Calculated properties

When Na in Pt at 550 K is calculated with r2SCAN meta-GGA, the segregation energy at the deepest site is -0.825 eV and the volume added per dissolved atom is 0.022 Å³.
We ran r2SCAN meta-GGA on Bi in the Pt matrix (T = 600 K) and found that its segregation energy at the deepest site is -1.266 eV and its volume added per dissolved atom is 8.517 Å³.
When C in the Ru matrix (T = 400 K) is calculated with r2SCAN meta-GGA, the segregation energy at the deepest site is -1.923 eV and the volume added per dissolved atom is 8.005 Å³.
When Cl in Pt at 450 K is calculated with r2SCAN meta-GGA, the segregation energy at the deepest site is -1.462 eV and the volume added per dissolved atom is 4.835 Å³.